| Crystal | System | Method | Remark | Reaction energy of filling the O vacancy (negative if favourable) (from ½F2, charge 0 when empty and +1 when filled, Fermi level at the conduction band minimum) [eV] | Reaction energy of filling the O vacancy (negative if favourable) (from ½F2, charge +2 when empty and +1 when filled, Fermi level at the conduction band minimum) [eV] |
|---|---|---|---|---|---|
| fluorine incorporated in place of oxygen in an amorphous InGaZnO₄ network quenched at 3 kelvin per picosecond | nearest neighbors of the original O atom: Zn (2.02 Å), In (2.07 Å), Zn (2.10 Å), In (2.12 Å) | DFT (r2SCAN) | a learned potential made the glass; not checked against measurements; one site in one model | -4.44 | -4.43 |